Calculated properties

Cu adatom on Pd(100) by transition-state theory on r2SCAN+rVV10 with PBEsol's prefactor (remark: this method missed its lab check on barriers; the slab's magnetism may be an artefact; the prefactor is assumed, and may be tenfold off) => rate constant k_ex(25 °C) per path for exchange with a surface atom 0.011 s⁻¹, rate constant k_ex(100 °C) per path for exchange with a surface atom 9.2 s⁻¹, rate constant k_ex(250 °C) per path for exchange with a surface atom 20000 s⁻¹, rate constant k_ex(400 °C) per path for exchange with a surface atom 1.4e+06 s⁻¹
hydroxylated rutile SnO2(110) with 4.7 terminal OH and 4.7 bridging OH per nm², reaction (O)2Sn(NMe2)2* + H2O → (O)2Sn(NMe2)(OH)* + HNMe2 (co-reactant's ligand exchange; following O-H* + Sn(NMe2)4 → O-Sn(NMe2)3* + HNMe2 and then O-H* + O-Sn(NMe2)3* → (O)2Sn(NMe2)2* + HNMe2; the grafted Sn is bonded to two O of the surface), 1.29 nm² cell by rev-vdW-DF2//r2SCAN+rVV10 (remark: r2SCAN+rVV10 missed its lab check on barriers; a lower path may exist; sensitive to the slab's thickness; the starting fragment isn't quite the equation's) => E_a from the adsorbed state 0.57 eV, relative energy of the transition state (zero = separated reactants) -0.19 eV, backward barrier from the adsorbed products 0.82 eV, overall reaction barrier, maximum energy rise from any state to a subsequent state, including product desorption 0.88 eV